When Li₂Ba₇Sn₂P₁₂O₄₀ in P1̄ is calculated with r2SCAN+rVV10, the electron band mass is 5.82 m₀.

When W₄Te₃Se₅ in Cm is calculated with GLLB-SC (remark: doubtful), the electron band mass is 0.52 m₀.

We ran DFT (PBEsol) on the potassium ytterbium oxide KYbO₂ in R3̄m (in the RbYbO₂ lattice) and found that its electron band mass is 0.41 m₀.

We ran DFT (r2SCAN) on the mercury zinc telluride HgZn₂Te₃ in Cm (ordered Cm structure) and found that its electron band mass is 0.07 m₀.

We ran AM05 on K4InBrCl4 in Cm (+1.2% biaxial strain in the (001) plane) (remark: doubtful) and found that its electron band mass is 0.65 m₀.

We ran MS2 on W₄S₃Se₅ in Pm (-1.6% equibiaxial strain in (001)) (remark: doubtful) and found that its electron band mass is 0.47 m₀.

When chlorosilane (SiH₃Cl) in Cmc2₁ is calculated with rev-vdW-DF2, the electron band mass is 0.70 m₀.

When HfSSe in C2/m (at 3 GPa) is calculated with vdW-DF2, the electron band mass is 0.49 m₀.